Computed values

According to DFT-HSE06, 2H-lanthanum dibromide [P6_3/mmc, #194] has a calculated smallest direct band-gap energy Eg,dir of 1.66 eV.
At the r²SCAN+rVV10 level, Rb3PrEr2S6 [C2/m] (remark: 4f levels left out) shows a calculated smallest direct band-gap energy Eg,dir of 2.92 eV.